Computed values

When the transition state in the aqueous cleavage of the Ge-H bond of GeH(SiH3)2-H (a cluster model of SiGe) by HF2⁻ with NH4⁺ (3 further explicit waters, etchant at 1 mol/L, its parts already together, direct path with no adduct; at this point: Ge-F forms, Ge-H breaks and H transfer) is calculated with ωB97M-V/SMD//B3LYP-D4, the WBI of the Ge–H bond to the leaving group is 0.40, the partial charge on the central Ge from IAO population analysis is 0.34 e, the IAO-derived partial atomic charge on the H being displaced is -0.23 e and the Wiberg index of the developing Ge···F bond is 0.30.
We ran ωB97M-V/SMD//B3LYP-D4 on the transition state in the aqueous oxidation of the Ge-H bond of Ge(GeH3)3-H (a cluster model of germanium) by H2SO5 (3 further explicit waters, etchant at 1 mol/L, its parts already together, one-step oxidation; at this point: Ge-O forms, H-O forms, Ge-H breaks and O-O breaks) (remark: probably too high, as this functional overestimates saddles with a long O-O bond) and found that its WBI of the Ge–H bond to the leaving group is 0.71, its partial charge on the central Ge from IAO population analysis is 0.05 e, its IAO-derived partial atomic charge on the H being displaced is 0.01 e and its Wiberg index of the developing Ge···O bond is 0.09.